Computed values

| crystal | system | functional | remark | result |
|---|---|---|---|---|
| vitreous HfO₂ | reaction Hf-O + H2S → Hf-SH + H-O of one molecule with one Hf-O bond, reacting Hf–O bond of 2.12 Å, one selected for a low-lying TS, attacked Hf 7-fold coordinated by O, leaving O with 3 Hf neighbours at 103° and 141° to the bond, molecule not yet present | r2SCAN+rVV10 | a learned potential made the glass | Bader charge of the attacked Hf 2.59 e; Bader charge of the leaving O -1.35 e |
| vitreous HfAl₂O₅ | reaction Hf-O + H2 → Hf-H + H-O of one molecule with one Hf-O bond, saddle-point configuration, typical Hf–O bond 2 Å, attacked Hf with 7 O, leaving O bonded to 1 Al and 2 Hf, angles to the bond 103° and 121° | r2SCAN+rVV10 | a learned potential made the glass; the attacked bond doesn't fully break | Bader charge of the attacked Hf 2.60 e; Bader charge of the leaving O -1.39 e; Bader charge of the molecule's attacking H -0.54 e; Bader charge of the transferred H 0.50 e |